DFT results

AlRh2Nb (Fm-3m, #225) was studied in vdW-DF3-opt1, where its calculated band gap equals 0.00 eV. 1T-TaS2 (P-3m1, #164) (+2.4% (0001) biaxial strain) was studied in HSE06+D3(BJ), where its calculated band gap equals 0.00 eV. AuGeAs (C2) was studied in DFT (PBEsol) (remark: doubtful: the gap is so narrow that the bands may be crossed or inverted), where its calculated band gap equals 0.11 eV. Within HSE06 hybrid DFT, ferroelectric orthorhombic HfO2 (+2% (100) biaxial strain) is found to have a calculated band gap of 5.93 eV. When unstrained HfO2 (phase not stated) is measured, the band gap is 5.68 eV. Within vdW-DF2, AgC2N3 (Pnma) (+1% biaxial strain in the (001) plane) is found to have a calculated band gap of 3.74 eV. Within r2SCAN meta-GGA, Cu6Se3S (R3) is found to have a calculated band gap of 0.00 eV. ScKTe2 (P-3m1, #164) was studied in HSE06 hybrid DFT, where its calculated band gap equals 1.67 eV. Within DD-RSH-CAM, Zn3Mg3S2TeSe3 (Cm, #8) is found to have a calculated band gap of 2.88 eV. Sn2NaCsSb2 (P-3m1, #164) was studied in HSE06 hybrid DFT, where its calculated band gap equals 0.00 eV. Ga2NiPd (P4/mmm, #123) was studied in HSE06 hybrid DFT, where its calculated band gap equals 0.00 eV. Within r2SCANh, Cd4SSe3 (Pm, #6) is found to have a calculated band gap of 1.71 eV. Nb4AsP3 (C2, #5) (-0.75% (001) biaxial strain) was studied in DFT (PBEsol), where its calculated band gap equals 0.00 eV. Within BEEF-vdW, W3TiCN3 (P-6m2, #187) is found to have a calculated band gap of 0.00 eV. Ga3Al2P3Sb2 (Imm2) (-2% biaxial strain in the (001) plane) was studied in HSE06 hybrid DFT, where its calculated band gap equals 0.78 eV. Within rVV10, SnSb2Te4 (R-3m, #166) (-1.2% (0001) biaxial strain) is found to have a calculated band gap of 0.15 eV. Within PBEsol+D3(BJ), Ga3In2P3Sb2 (R3m, #160) is found to have a calculated band gap of 0.00 eV.